Computed values

Within optPBE-vdW, HgCdPd$_{2}$Y$_{2}$Ge$_{4}$ (C222) (remark: doubtful: the cell and its end members may not have kept one structure) is found to have an energy of mixing from YPdCdGe2 and YPdHgGe2 in the I-4m2 structure of 1.843 meV/atom.